{"formula": "zeta-Nb2O5", "case": "Pt-for-Nb substitution (PtNb)", "xc": "DD-RSH-CAM", "distance from the Pt atom to its nearest neighbour, O (charge +2) [Å]": 1.92, "displacement of the Pt atom from the lattice site (charge +2) [Å]": 0.27, "distance from the Pt atom to its nearest neighbour, O (charge 0) [Å]": 1.92, "displacement of the Pt atom from the lattice site (charge 0) [Å]": 0.24, "distance from the Pt atom to its nearest neighbour, O (charge -1) [Å]": 1.95, "displacement of the Pt atom from the lattice site (charge -1) [Å]": 0.24}
{"formula": "tetragonal BaTiO3", "sg": "P4mm, No. 99", "case": "Pt interstitial defect (Pt_i)", "xc": "DD-RSH-CAM", "remark": "the perfect host is probably unstable at 0 K", "distance from the Pt atom to its nearest neighbour, O (charge +4) [Å]": 1.89, "distance from the Pt atom to its nearest neighbour, O (charge +3) [Å]": 1.90, "distance from the Pt atom to its nearest neighbour, O (charge +2) [Å]": 2.00}
{"formula": "C-type La2O3", "case": "Pt-for-La substitution (PtLa), Wyckoff position 24d, coordinated by 6 O at an average distance of 2.45 Å", "xc": "r²SCAN", "distance from the Pt atom to its nearest neighbour, O (charge +4) [Å]": 1.92, "displacement of the Pt atom from the lattice site (charge +4) [Å]": 0.03, "distance from the Pt atom to its nearest neighbour, O (charge +3) [Å]": 1.91, "displacement of the Pt atom from the lattice site (charge +3) [Å]": 0.00, "distance from the Pt atom to its nearest neighbour, O (charge +2) [Å]": 2.01, "displacement of the Pt atom from the lattice site (charge +2) [Å]": 0.05}
{"formula": "alpha-TeO2", "sg": "P41212", "case": "Pt on Te's site", "xc": "r²SCAN", "remark": "this charge state isn't settled", "distance from the Pt atom to its nearest neighbour, O (charge +3) [Å]": 1.92, "displacement of the Pt atom from the lattice site (charge +3) [Å]": 0.79, "distance from the Pt atom to its nearest neighbour, O (charge +1) [Å]": 1.84, "displacement of the Pt atom from the lattice site (charge +1) [Å]": 0.42, "distance from the Pt atom to its nearest neighbour, O (charge 0) [Å]": 1.86, "displacement of the Pt atom from the lattice site (charge 0) [Å]": 0.50}